Simulation summary

r2SCAN+rVV10, averaged at 300 K predicts that AgFeSe2 (space group P-4m2) has an average hole effective mass of 0.99 m0.
HSE06 gives CCl2Hg3NS (space group I4/mmm) a theoretical lowest direct bandgap of 3.64 eV.
r²SCAN predicts that BaHTl (space group Cmcm) has an E_f of -0.5 eV per atom.
r²SCAN predicts that MgSn4Te5 (space group P3m1) has an E_f of -0.4 eV per atom.